Calculated properties

- YTiWIr2 (space group I-4m2): PBEsol volume 19.0 Å^3/atom
- InB$_{3}$P$_{2}$As$_{2}$ (space group P3m1, No. 156): HSE06 volume 15.8 Å^3/atom
- ordered Bi₂S₀.₅Se₀.₅Te₂ (space group No. 8): rVV10 volume 33.3 Å^3/atom
- W$_{2}$ZrHfGe$_{2}$ (space group I4mm, No. 107): PET-OMAD-S (machine-learned potential) volume 17.3 Å^3/atom
- Nb4Co3Ir (space group I4/mmm), -4.5% uniaxial strain along [110]: LDA volume 13.8 Å^3/atom
- Al$_{3}$In$_{3}$Sb$_{2}$As$_{4}$ (space group P3m1, No. 156): MACE-MPA-0 (machine-learned potential) volume 28.6 Å^3/atom
- AuSrAs (space group P6$_{3}$/mmc, No. 194): TM volume 24.1 Å^3/atom
- B$_{2}$AsSb (space group R3m, No. 160), -1.5% uniaxial strain along [1-100]: LDA volume 15.1 Å^3/atom